Calculated properties

We ran DFT-PBEsol on a neutral vanadium vacancy (Vac_V) in MgV2O6 (space group C2/m, No. 12) (27-atom simulation cell) and found that its net spin magnetic moment per cell is 1 μ_B and its largest local magnetic moment (spin contribution) is 0.976 μ_B.
We ran DFT-PBE on an antimony-for-magnesium substitution (SbMg) in MgTe (space group F-43m, No. 216) (6.25% Sb-doped) and found that its net spin magnetic moment per cell is 0.996 μ_B and its largest local magnetic moment (spin contribution) is 0.229 μ_B.
When Pb substituting for Y in LaYO3 (space group P3m1) (1 in 6) is calculated with vdW-DF-cx, the net spin magnetic moment per cell is 1 μ_B and the largest local magnetic moment (spin contribution) is 0.219 μ_B.
We ran DFT (r2SCAN) on N substituting for O (site 4 of 4) in CuGaW2O8 (space group P2) (1 in 16) and found that its net spin magnetic moment per cell is 1 μ_B and its largest local magnetic moment (spin contribution) is 0.466 μ_B.
When a neutral sulfur vacancy (VS) (site 1 of 3) in TiMoS3Te (space group P3m1, No. 156) (24-atom simulation cell) is calculated with PBE+D3(BJ) (remark: doubtful), the net spin magnetic moment per cell is 0.001 μ_B.
We ran HSEsol on an antimony-for-tungsten substitution (SbW) (site 2 of 2) in W2Mo2S7Se (space group Cm, No. 8) (1-in-4 replacement) (remark: doubtful) and found that its net spin magnetic moment per cell is 0.500 μ_B and its largest local magnetic moment (spin contribution) is 0.098 μ_B.
When Cu substituting for Cd in Cd2SnO4 (space group Pbam) (1 in 8) is calculated with DFT-PBEsol, the net spin magnetic moment per cell is 0.939 μ_B and the largest local magnetic moment (spin contribution) is 0.518 μ_B.
We ran DFT-PBEsol on a neutral gallium vacancy (VGa) in GaAs (32-atom simulation cell) (remark: doubtful: the moment doesn't fit the electron count, so bands are partly filled on this k-mesh) and found that its net spin magnetic moment per cell is 1.567 μ_B and its largest local magnetic moment (spin contribution) is 0.097 μ_B.